[PBEsol] HfTi3Rh4As4 (P-43m): conduction-band effective mass = 0.60 m₀
[r²SCAN] SnSi2P3 (P1) (remark: doubtful): conduction-band effective mass = 0.29 m₀
[vdW-DF2] Si2STe2Se (Cm): conduction-band effective mass = 0.57 m₀
[PBEsol] RbSnS2F (P21/m): conduction-band effective mass = 0.59 m₀
[MS1] Cs2TiIBr4Cl (I4mm) (remark: doubtful): conduction-band effective mass = 3.13 m₀
[HSE06] ScPS2Se2 (C2): conduction-band effective mass = 0.94 m₀
[GLLB-SC] Mg3Cd3Se2Te4 (P3m1): conduction-band effective mass = 0.16 m₀
[r²SCAN] Rb2MgC2O6 (R-3m): conduction-band effective mass = 1.28 m₀
[r²SCAN] CoIrSb2Te2 (P21): conduction-band effective mass = 1.12 m₀
[LDA] K2ScSbTe4 (P2/m): conduction-band effective mass = 0.20 m₀
[r²SCAN] Sr4GeSI2 (P2/m) (remark: doubtful): conduction-band effective mass = 0.35 m₀
[r²SCAN] CsCdYF6 (P312): conduction-band effective mass = 0.64 m₀
[HSE06] CdHg2ZnTe4 (Cm): conduction-band effective mass = 0.06 m₀
[SCAN+rVV10] LiGeNO (R3m) (remark: doubtful: the cell isn't fully relaxed): conduction-band effective mass = 0.28 m₀
[PBEsol] KCdF2Br (P4/mmm): conduction-band effective mass = 0.34 m₀
[HSE06] Sc3In3GaN7 (R3m): conduction-band effective mass = 0.45 m₀
[r²SCAN] BaSrCaB2O6 (Cm): conduction-band effective mass = 0.63 m₀
[AM05] SrPdH2 (R-3m): conduction-band effective mass = 0.24 m₀
[optB88-vdW] Ga4AlAs5 (R3m): conduction-band effective mass = 0.03 m₀
[r²SCAN] Zn3Al2O6 (R3m): conduction-band effective mass = 0.33 m₀
[LDA] LiGaGeSeS3 (P1) (remark: doubtful): conduction-band effective mass = 0.94 m₀
[PBEsol] SnGeSi2O8 (C2/m): conduction-band effective mass = 0.30 m₀
[PBEsol] SrCa2P2 (P-3m1): conduction-band effective mass = 0.70 m₀
[PBEsol] SrCaAuAs (F-43m): conduction-band effective mass = 0.12 m₀
[PBEsol] ZnHgS2 (I-42d): conduction-band effective mass = 0.07 m₀
[HSEsol] CsLiMnTe2 (I-4m2) (remark: not the ground state): conduction-band effective mass = 0.65 m₀
[LDA] lithium hexafluorotitanate (Li2TiF6) (Fm-3m) (remark: doubtful): conduction-band effective mass = 5.06 m₀
[r²SCAN] BeZn4Se5 (R3m): conduction-band effective mass = 0.15 m₀
[LAK] RbCsI2S6 (Pm): conduction-band effective mass = 0.55 m₀
[r2SCAN+D3(BJ)-ATM] MgTlAlSeTe3 (P1): conduction-band effective mass = 0.35 m₀
[rVV10] VS2IBr (P-1): conduction-band effective mass = 1.61 m₀
[r2SCAN+D3(BJ)] Cs2Sn2Br5Cl (Pmc21): conduction-band effective mass = 0.65 m₀